First-principles data

BaCuTiS3 [Cmcm] by r²SCAN → mean spins with what they induce (Ti) 1 μB
tetragonal GdBi2O4F [P4/mmm, No. 123] by r²SCAN → mean spins with what they induce (Gd) 7 μB
monoclinic manganese(II) tungstate (MnWO4) [C2/c, No. 15] by r2SCAN+U (remark: Some of its fitted couplings may be false, so none of these values can be relied on) → mean spins with what they induce (Mn) 5 μB
rhombohedral Hg2NiTeO6 [R-3, No. 148] by r2SCAN+U → mean spins with what they induce (Ni) 2 μB
BaFe2(P2O7)2 [P-1] by r2SCAN+U → mean spins with what they induce (Fe) 5 μB
monoclinic BaCaCuO3 [C2/m, No. 12] by r²SCAN → mean spins with what they induce (Cu) 0.55 μB
FrFeS2 [C2/c] by r²SCAN → mean spins with what they induce (Fe) 4.19 μB
monoclinic Li2MnP2O7 [P2_1/c, No. 14] by r2SCAN+U → mean spins with what they induce (Mn) 5 μB
triclinic AgFeV2O7 [P-1, No. 2] by r2SCAN+U → mean spins with what they induce (Fe) 5 μB
MgCrB4 [P6/mmm] by r²SCAN → mean spins with what they induce (Cr) 2.25 μB
FeRuAlSi [F-43m] by r²SCAN → mean spins with what they induce (Fe) 0.48 μB
monoclinic Ca2NiRhO6 [C2/m, No. 12] by r²SCAN → mean spins with what they induce (Ni) 1.71 μB, mean spins with what they induce (Rh) 2.56 μB
Sr5AgO6 [C2/m] by r²SCAN → mean spins with what they induce (Ag) 1 μB
monoclinic La2MgVO6 [P2_1/c, No. 14] by r2SCAN+U → mean spins with what they induce (V) 1 μB
monoclinic CrSbO5 [C2/c, No. 15] by r2SCAN+U → mean spins with what they induce (Cr) 1 μB
orthorhombic Zn2CrO4 [Imma, No. 74] by r²SCAN → mean spins with what they induce (Cr) 2 μB